{"compound": "amorphous InGaZnO_x (In/Ga/Zn molar ratio 1/3/2)", "system": "O atom (of a hydroxyl; neighbours Ga at 1.88 Å (which has 5 O), In at 2.59 Å (6 O); H at 0.968 Å; 0.97 Å from the defect) at interstitial H (charge +1; as a hydroxyl; nearest metals Ga at 2.4 Å, Zn at 2.6 Å, In at 3.0 Å, Ga at 3.1 Å and Zn at 3.3 Å), 1 eV broadening applied, energy calibrant: measured ZnO peak", "method": "r²SCAN with half a core hole", "remark": "not checked against measurements; a learned potential made the glass", "O K-edge XAS peak cross-section (1st of 2 peaks) [Mb]": 1.05, "O K-edge absorption cross section at the 2nd of 2 peaks [Mb]": 1.15}
{"compound": "am-Ga2O3", "system": "O atom (neighbours Ga at 1.81 Å (which has 4 O), Ga at 1.84 Å (4 O), Ga at 2.16 Å (5 O)), melt-quench model no. 7, without defects, 1 eV smearing, energy calibration from the experimental ZnO peak position", "method": "r²SCAN with half a core hole", "remark": "not checked against measurements; a learned potential made the glass", "O K-edge XAS peak cross-section (1st of 4 peaks) [Mb]": 1.03, "O K-edge absorption cross section at the 2nd of 4 peaks [Mb]": 0.80, "maximum cross-section of the 3rd of 4 peaks in the O K-edge absorption spectrum [Mb]": 1.11, "O K-edge XAS peak cross-section (peak 4 of 4) [Mb]": 0.53}
{"compound": "amorphous ternary oxide containing indium and gallium in a mole ratio of 1 to 2", "system": "O atom (neighbours Ga at 1.85 Å (which has 5 O), Ga at 1.85 Å (4 O), Ga at 1.98 Å (5 O)), melt-quench model no. 2, without defects, 1 eV smearing, energy calibration from the experimental ZnO peak position", "method": "LAK with a full core hole on r²SCAN geometries", "remark": "not checked against measurements; a learned potential made the glass", "O K-edge XAS peak cross-section (1st of 4 peaks) [Mb]": 1.20, "O K-edge absorption cross section at the 2nd of 4 peaks [Mb]": 0.98, "maximum cross-section of the 3rd of 4 peaks in the O K-edge absorption spectrum [Mb]": 0.63, "O K-edge XAS peak cross-section (peak 4 of 4) [Mb]": 0.33}
{"compound": "amorphous ternary oxide containing gallium and zinc in a mole ratio of 1 to 5", "system": "O atom (neighbours Ga at 1.86 Å (which has 4 O), Zn at 2.02 Å (4 O), Zn at 2.11 Å (4 O), Zn at 2.14 Å (4 O)), melt-quench model no. 6, without defects, 1 eV smearing, energy calibration from the experimental ZnO peak position", "method": "r²SCAN with half a core hole", "remark": "not checked against measurements; a learned potential made the glass", "O K-edge XAS peak cross-section (1st of 2 peaks) [Mb]": 1.54, "O K-edge absorption cross section at the 2nd of 2 peaks [Mb]": 0.48}
{"compound": "amorphous InGaZnO_x (In/Ga/Zn molar ratio 1/4/1)", "system": "O atom (neighbours Ga at 1.82 Å (which has 4 O), Ga at 1.87 Å (5 O), Ga at 2.03 Å (5 O); 2.81 Å from the defect) at an O vacancy (charge 0; the missing O was bonded to 1 In and 2 Ga; nearest metals Ga at 1.8 Å, In at 1.8 Å, Ga at 2.6 Å, Ga at 3.3 Å and Ga at 3.3 Å), 1 eV broadening applied, energy calibrant: measured ZnO peak", "method": "LAK with a full core hole on r²SCAN geometries", "remark": "not checked against measurements; a learned potential made the glass", "O K-edge XAS peak cross-section (1st of 4 peaks) [Mb]": 1.05, "O K-edge absorption cross section at the 2nd of 4 peaks [Mb]": 1.05, "maximum cross-section of the 3rd of 4 peaks in the O K-edge absorption spectrum [Mb]": 0.70, "O K-edge XAS peak cross-section (peak 4 of 4) [Mb]": 0.34}
{"compound": "amorphous ternary oxide containing indium and zinc in a mole ratio of 1 to 5", "system": "O atom (neighbours Zn at 1.90 Å (which has 4 O), Zn at 1.90 Å (4 O), In at 2.09 Å (6 O)), melt-quench model no. 3, without defects, 1 eV smearing, energy calibration from the experimental ZnO peak position", "method": "r²SCAN with half a core hole", "remark": "not checked against measurements; a learned potential made the glass", "O K-edge XAS peak cross-section (1st of 3 peaks) [Mb]": 0.87, "O K-edge absorption cross section at the 2nd of 3 peaks [Mb]": 0.98, "maximum cross-section of the 3rd of 3 peaks in the O K-edge absorption spectrum [Mb]": 0.45}
{"compound": "amorphous ternary oxide containing gallium and zinc in a mole ratio of 2 to 1", "system": "O atom (neighbours Ga at 1.83 Å (which has 4 O), Ga at 1.91 Å (4 O), Zn at 1.93 Å (4 O)), melt-quench model no. 2, without defects, 1 eV smearing, energy calibration from the experimental ZnO peak position", "method": "LAK with a full core hole on r²SCAN geometries", "remark": "not checked against measurements; a learned potential made the glass", "O K-edge XAS peak cross-section (1st of 3 peaks) [Mb]": 1.31, "O K-edge absorption cross section at the 2nd of 3 peaks [Mb]": 0.65, "maximum cross-section of the 3rd of 3 peaks in the O K-edge absorption spectrum [Mb]": 0.64}
{"compound": "amorphous InGaZnO4 (cooled at 3 K/ps)", "system": "mean spectrum of 64 random O atoms, defect-free, 1 eV broadening, energy scale calibrated to ZnO's measured peak", "method": "r²SCAN with half a core hole", "remark": "not checked against measurements; a learned potential made the glass", "O K-edge XAS peak cross-section (1st of 2 peaks) [Mb]": 0.94, "O K-edge absorption cross section at the 2nd of 2 peaks [Mb]": 0.95}
{"compound": "amorphous InGaZnO_x (In/Ga/Zn molar ratio 1/1/2)", "system": "O atom (neighbours Ga at 1.87 Å (which has 4 O), Ga at 1.87 Å (4 O), Zn at 1.92 Å (4 O)), quenched sample #7, defects: none, rearranged to lower energy, broadening: 1 eV, energy calibration: measured ZnO peak", "method": "r²SCAN with half a core hole", "remark": "not checked against measurements; a learned potential made the glass", "cross-section at the top of the only O K-edge NEXAFS peak [Mb]": 1.35}
{"compound": "amorphous ternary oxide containing indium and gallium in a mole ratio of 1 to 1", "system": "O atom (neighbours Ga at 1.84 Å (which has 4 O), In at 2.09 Å (5 O), Ga at 2.19 Å (5 O)), melt-quench model no. 8, without defects, 1 eV smearing, energy calibration from the experimental ZnO peak position", "method": "LAK with a full core hole on r²SCAN geometries", "remark": "not checked against measurements; a learned potential made the glass", "O K-edge XAS peak cross-section (1st of 5 peaks) [Mb]": 1.02, "O K-edge absorption cross section at the 2nd of 5 peaks [Mb]": 0.63, "maximum cross-section of the 3rd of 5 peaks in the O K-edge absorption spectrum [Mb]": 0.62, "O K-edge XAS peak cross-section (peak 4 of 5) [Mb]": 0.69, "O K-edge XAS peak cross-section (peak 5 of 5) [Mb]": 0.51}
{"compound": "amorphous InGaZnO_x (In/Ga/Zn molar ratio 4/1/1)", "system": "O atom (neighbours Ga at 1.84 Å (which has 5 O), In at 2.09 Å (5 O), In at 2.17 Å (6 O)), melt-quench model no. 6, without defects, 1 eV smearing, energy calibration from the experimental ZnO peak position", "method": "LAK with a full core hole on r²SCAN geometries", "remark": "not checked against measurements; a learned potential made the glass", "O K-edge XAS peak cross-section (1st of 2 peaks) [Mb]": 1.21, "O K-edge absorption cross section at the 2nd of 2 peaks [Mb]": 0.70}
{"compound": "amorphous ternary oxide containing indium and zinc in a mole ratio of 1 to 3", "system": "O atom (neighbours Zn at 1.91 Å (which has 4 O), Zn at 1.92 Å (4 O), In at 2.09 Å (6 O)), melt-quench model no. 6, without defects, 1 eV smearing, energy calibration from the experimental ZnO peak position", "method": "r²SCAN with half a core hole", "remark": "not checked against measurements; a learned potential made the glass", "O K-edge XAS peak cross-section (1st of 2 peaks) [Mb]": 1.03, "O K-edge absorption cross section at the 2nd of 2 peaks [Mb]": 1.10}
{"compound": "amorphous ternary oxide containing indium and zinc in a mole ratio of 1 to 2", "system": "O atom (neighbours Zn at 1.89 Å (which has 4 O), Zn at 1.90 Å (4 O), In at 2.19 Å (5 O); 3.12 Å from the defect) at an O vacancy (charge 0; the missing O was bonded to 2 In and 2 Zn; nearest metals Zn at 1.5 Å, Zn at 1.6 Å, In at 2.3 Å, In at 2.6 Å and Zn at 2.9 Å), 1 eV broadening applied, energy calibrant: measured ZnO peak", "method": "r²SCAN with a full core hole", "remark": "not checked against measurements; a learned potential made the glass", "O K-edge XAS peak cross-section (1st of 3 peaks) [Mb]": 0.99, "O K-edge absorption cross section at the 2nd of 3 peaks [Mb]": 0.59, "maximum cross-section of the 3rd of 3 peaks in the O K-edge absorption spectrum [Mb]": 0.51}
{"compound": "amorphous InGaZnO_x (In/Ga/Zn molar ratio 3/2/1)", "system": "O atom (neighbours Ga at 1.90 Å (which has 5 O), Zn at 1.97 Å (4 O), In at 2.19 Å (6 O), In at 2.23 Å (6 O)), melt-quench model no. 8, without defects, 1 eV smearing, energy calibration from the experimental ZnO peak position", "method": "LAK with a full core hole on r²SCAN geometries", "remark": "not checked against measurements; a learned potential made the glass", "O K-edge XAS peak cross-section (1st of 3 peaks) [Mb]": 1.42, "O K-edge absorption cross section at the 2nd of 3 peaks [Mb]": 0.79, "maximum cross-section of the 3rd of 3 peaks in the O K-edge absorption spectrum [Mb]": 0.63}
{"compound": "amorphous InGaZnO_x (In/Ga/Zn molar ratio 1/3/6)", "system": "O atom (of a hydroxyl; neighbours Zn at 1.98 Å (which has 4 O), Zn at 2.05 Å (4 O), Zn at 2.08 Å (4 O); H at 0.997 Å; 1.0 Å from the defect) at interstitial H (charge +1; as a hydroxyl; nearest metals Zn at 2.4 Å, Zn at 2.4 Å, Zn at 2.5 Å, Ga at 2.6 Å and Zn at 2.6 Å), 1 eV broadening applied, energy calibrant: measured ZnO peak", "method": "r²SCAN with half a core hole", "remark": "not checked against measurements; a learned potential made the glass", "O K-edge XAS peak cross-section (1st of 4 peaks) [Mb]": 0.84, "O K-edge absorption cross section at the 2nd of 4 peaks [Mb]": 1.22, "maximum cross-section of the 3rd of 4 peaks in the O K-edge absorption spectrum [Mb]": 1.04, "O K-edge XAS peak cross-section (peak 4 of 4) [Mb]": 0.60}
{"compound": "amorphous In-Ga-Zn oxide (In:Ga:Zn = 2:1:3)", "system": "O atom (neighbours Ga at 1.92 Å (which has 5 O), Zn at 1.94 Å (4 O), In at 2.10 Å (6 O)), defect-free, quenched sample 1, 1 eV broadening, energy scale calibrated to ZnO's measured peak", "method": "r²SCAN with half a core hole", "remark": "not checked against measurements; a learned potential made the glass", "O K-edge XAS peak cross-section (1st of 3 peaks) [Mb]": 1.18, "O K-edge absorption cross section at the 2nd of 3 peaks [Mb]": 0.88, "maximum cross-section of the 3rd of 3 peaks in the O K-edge absorption spectrum [Mb]": 0.59}